Simulation summary

rev-vdW-DF2 run on HfSnSe4 (P2/m, No. 10), As_Se (next to 2 Hf and 1 Sn), 1 in 16 (remark: doubtful: it includes the strain energy of another functional's geometry) finished: substitutional energy = 1.47 eV
DFT (PBE) run on In3Ga2Te3Se2 (C2/m) finished: unit cell dimension a = 13.45 angstrom, b-axis lattice constant = 5.985 angstrom, lattice constant c = 9.502 angstrom, calculated density = 6.254 g/cm3, mean NN distance = 2.916 angstrom, lattice parameter β (conventional cell) = 134.6 deg